First-principles data

r2SCAN+rVV10 predicts that α-hydrogen iodate has a density ρ of 4.89 g cm⁻³, an E_hull (compound itself excluded from the hull) of -1 meV atom⁻¹ and an E_coh per atom of 3.00 eV/atom. Measurements on it find a density of 4.65 g/cm³.
r2SCAN predicts that MgSnF6 (R-3) has a G-modulus of 31 GPa and a Young's modulus (Y) of 63 GPa.
HSE06 predicts that Y₂CTe (R3̄m, rhombohedral) has a B (HSE06) of 91.9 GPa, a HSE06 shear modulus G of 62 GPa and a Young's modulus E from the HSE06 hybrid functional of 151 GPa.
r2SCAN gives ScHf₄NbSi₄ (Pm, monoclinic) a density ρ of 9.02 g cm⁻³, an E_hull (compound itself excluded from the hull) of 35 meV atom⁻¹, an E_coh per atom of 6.27 eV/atom and a N(EF) of 0.64 per eV per atom.
diffusion Monte Carlo on cohesion (with LDA's fixed nodes, against r2SCAN+rVV10) predicts that H3PO4 (R3) has a cohesive energy correction ΔE_coh from diffusion quantum Monte Carlo of -0.06 eV/atom.
r2SCAN+rVV10 gives the (0001) surface of TiNb4S8 (P63/mmc) a work function Φ of 3.85 eV.
r2SCAN predicts that C15 TaCo₂ has a bulk modulus of 228 GPa.
r2SCAN predicts that Bi₅Ru₂O₁₂ (C2/m, monoclinic) has a highest magnetic moment on any atom of 1.24 Bohr magnetons, a μ_0M_s of 0.00 T and an energy of the lowest non-ferromagnetic order relative to the ferromagnetic state of -76 meV per magnetic atom.
r2SCAN gives Fe₅Ga₂Si (I4/mmm, tetragonal) a bulk modulus of 154 GPa.
r2SCAN gives Hf₃SiO₈ (C2, monoclinic) a formation energy of -3.57 eV/atom.
r2SCAN predicts that Fe3Ga3Ge2 (P-1) has a formation energy of 0.08 eV/atom.
r2SCAN+DMFT at 600 K gives Li₄Mo₃O₈ (C2, monoclinic) a DMFT fractional weight of one magnetic ion species in the states at the poorer gap edge of 0.00 %.
HSE06 gives NaSnF5 (C2/c) a calculated electronic band gap of 6.96 eV.
r2SCAN gives Pd2Se (Pnma) a formation energy of -0.18 eV/atom.
G₀W₀@HSE06 gives HfV₂O₆ (P4₂/mnm, tetragonal) (start: HSE06) a G0W0 quasiparticle band gap with an HSE06 starting point of 2.37 eV, a minimum spin-conserving direct band gap (HSE06+G0W0) of 2.43 eV, a CBM spin splitting ΔE_CBM (G₀W₀/HSE06) of 0.66 eV and a VBM exchange splitting ΔEex (G₀W₀/HSE06) of 0.77 eV.
r2SCAN+U predicts that a (001) slab of ZnFeRhO₄ (Imma, orthorhombic) has an ionization potential of 5.03 eV.
PBEsol+DMFT at 600 K with a fixed double counting, paramagnetic gives Ni4CuGa3 (P4/mmm) a DMFT bandgap Eg in the PM phase of 0.0 eV, a mass enhancement m*/m from DFT+DMFT of 1.32, an electronic specific heat coefficient γ per formula unit from dynamical mean-field theory of 14.8 mJ/(mol K²), a largest instantaneous local magnetic moment along one axis from DMFT of 0.97 Bohr magnetons and a maximum persistent local moment μ_loc (one Cartesian component, paramagnetic DMFT) of 0.06 Bohr magnetons.
r2SCAN gives a (312) slab of dicobalt boride (I4/mcm, tetragonal) a surface energy γ of 2.78 J m⁻².
r2SCAN predicts that AgAuO₂ (P2₁/c, monoclinic) has a formation energy of -0.22 eV/atom.
diffusion Monte Carlo on cohesion (with LDA's fixed nodes) gives Ba₄Si₃Br₂ (P2₁/c, monoclinic) an E_coh (DMC) of 3.907 eV/atom.
r2SCAN predicts that the (11-20) surface of CdAlSbTe (R3m) has a surface energy γ of 0.41 J m⁻².
HSE06 predicts that zircon-type lutetium vanadate (I4₁/amd, tetragonal) has a calculated min. direct gap of 4.48 eV. Measurements on it find a band gap of 3.8 eV (single crystal).
r2SCAN+rVV10 gives a (010) slab of Sr₂IrO₅ (Pna2₁, orthorhombic) a surface energy γ of 1.20 J m⁻².
r2SCAN+U+rVV10 predicts that Fe₁₉Si₁₂O₄₈ (P1̄, triclinic) has a highest magnetic moment on any atom of 4.00 Bohr magnetons, a μ_0M_s of 0.03 T and an energy of the lowest non-ferromagnetic order relative to the ferromagnetic state of -60 meV per magnetic atom.